cristobalite-like germanium diselenide (I-42d), W_Ge by DD-RSH-CAM -> dNN(W–Se) at q = -2 2.40 Å, tungsten displacement from the lattice site in the -2 charge state 0.46 Å